Simulation summary

With BEEF-vdW on rescaled rev-vdW-DF2 geometries, we obtain for subsurface nitrogen occupying an interstitial position in Al-terminated theta-CuAl2(001) (the most weakly bound atom of an adsorbed layer of 9.6 N atoms/nm² (7 per cell), with the others left on the surface, most stable site 2.15 to 4.3 Å deep) (remark: the same calculation in rev-vdW-DF2 missed its lab check on pure metals; the layer reconstructs the surface, and other reconstructions may be lower; a whole plane shifted sideways, so it may depend on the slab's size; metastable, as a structure with another adatom moved lies lower; reference state: metastable, as a structure with another adatom moved lies lower) an energy with respect to surface-adsorbed N of -0.29 eV.